2×1-reconstructed (100) face of silicon with one hydrogen atom chemisorbed on every dimer atom, band of the umbrella of CH3 bonded to C (one mode per cell) at the reacting site after the step Si-H* + Si(nPr)(OMe)3 → Si-Si(nPr)(OMe)2* + MeOH, lateral cell size 1.2 nm² | GGA-PBEsol (remark: the product may have lower forms) | harmonic frequency 1333 cm-1
hydroxylated monoclinic HfO$_2$($\bar{1}$11) slab carrying 2.3 bridging and 2.3 terminal OH groups per square nanometer, band of the symmetric C-H stretch of CH3 bonded to Si (3 modes per cell) at the reacting site after the step O-H* + SiMe3(NMe2) → O-SiMe3* + HNMe2, lateral cell size 1.3 nm² | rev-vdW-DF2 (remark: such values missed their lab check in r2SCAN+rVV10; the product may have lower forms) | harmonic band position averaged over modes with intensities as weights 2927 cm-1
hydroxylated α-Al2O3(0001), with 15.3 bridging OH per nm², band of the bend of OH bonded to two Al (mixed with the rock of CH3 bonded to Si; the lower in wavenumber of 2 such; 2 modes per cell) at the reacting site after the step O-H* + SiMe2(NMe2)2 → O-SiMe2(NMe2)* + HNMe2, 1.4 nm² cell | GGA-PBEsol (remark: such values missed their lab check in r2SCAN+rVV10; the product may have lower forms; less sure, as it couples to atoms that were held) | harmonic band position averaged over modes with intensities as weights 813 cm-1
α-cristobalite SiO2(101) with 4.9 single silanols per nm², band of the bend of NH bonded to Hf and N (mixed with the Hf-N stretch of NH bonded to Hf and N; the lower in wavenumber of 2 such; one mode per cell) at the reacting site after the step O-HfCl3* + N2H4 → O-HfCl2(NHNH2)* + HCl (earlier: HfCl4 binds at O-H and loses Cl as HCl), 1.6 nm² cell | r²SCAN+rVV10 (remark: such values missed their lab check in r2SCAN+rVV10; the product may have lower forms; less sure, as it couples to atoms that were held) | harmonic frequency 479 cm-1
bixbyite indium oxide, H$_{\mathrm{i}}$–F$_{\mathrm{i}}$ complex, charge 0, C1 symmetry, local vibrational mode: the 4th highest of 6, mostly of atoms other than the defect's H and F | r²SCAN (remark: its lab check passed, but had no case like this) | harmonic vibrational frequency 689 cm-1 | harmonic frequency ω with an O atom 2.44 Å away from the defect's F labeled as ¹⁸O instead of ¹⁶O 664 cm-1
gaseous SnO(OH), name: hydroxooxotin | ωB97X-D3(BJ) | mode 1 harmonic frequency (6 modes sorted low to high) 156 cm-1 | mode 2 harmonic frequency (6 modes sorted low to high) 414 cm-1 | mode 3 harmonic frequency (6 modes sorted low to high) 557 cm-1 | mode 4 harmonic frequency (6 modes sorted low to high) 624 cm-1 | mode 5 harmonic frequency (6 modes sorted low to high) 756 cm-1 | mode 6 harmonic frequency (6 modes sorted low to high) 3877 cm-1
Ge(100)-(2×1), with one OH and one H on each dimer, and every OH on the same side of the row, gain peak (mostly the O-H stretch of OH bonded to Ge; the lower in wavenumber of 2 such) in the infrared difference spectrum (after less before, reacting groups only, field normal to the surface, 20 cm-1 line width) of the step O-H* + HfCl4 → O-HfCl3* + HCl, 1.3 nm² cell | r²SCAN+rVV10 (remark: the product may have lower forms) | harmonic frequency 3702 cm-1
4H-silicon carbide (P6$_3$mc), C$_{\mathrm{Si}}$–As$_{\mathrm{Si}}$ complex, 4H polytype, charge +1, C1 symmetry, local vibrational mode: the 3rd highest of 6 found about its light atoms, mostly of atoms other than the defect's C, in a phonon gap | HSE06 at r²SCAN's lattice (remark: its lab check passed, but had no case like this; the defect has a further local mode, which wasn't calculated) | harmonic vibrational frequency 712 cm-1
a-Si$_3$N$_4$ surface (4.3 NH$_2$ nm⁻², 4.3 NH nm⁻²), band of the N-H stretch of hydrogen-bonded NH bonded to two Si (2 modes per cell), lateral cell size 1.2 nm² | GGA-PBEsol (remark: such values missed their lab check in r2SCAN+rVV10; one small patch, and a learned potential made the glass) | harmonic band position averaged over modes with intensities as weights 3263 cm-1
hexagonal gallium nitride, N$_{\mathrm{i}}$–Si$_{\mathrm{Ga}}$ complex, charge 0, Cs symmetry, local vibrational mode: the 2nd highest of 11 | RPBE at r²SCAN's lattice | harmonic vibrational frequency 937 cm-1
gaseous GaH3, name: gallium trihydride | ωB97X-D3(BJ) | mode 1 harmonic frequency (6 modes sorted low to high) 736 cm-1 | mode 2 harmonic frequency (6 modes sorted low to high) 777 cm-1 | mode 3 harmonic frequency (6 modes sorted low to high) 777 cm-1 | mode 4 harmonic frequency (6 modes sorted low to high) 2005 cm-1 | mode 5 harmonic frequency (6 modes sorted low to high) 2005 cm-1 | mode 6 harmonic frequency (6 modes sorted low to high) 2015 cm-1
uncovered (0001) face of ruthenium, band of the rock of CH2 bonded to C and three Ru (one mode per cell) at the reacting site before the step Et* + H* → C2H6 (earlier: C2H6 dissociates at a bond to H), lateral cell size 1.0 nm² | r²SCAN+rVV10 (remark: such values missed their lab check in r2SCAN+rVV10) | harmonic frequency 622 cm-1 | harmonic band position after H → D exchange 470 cm-1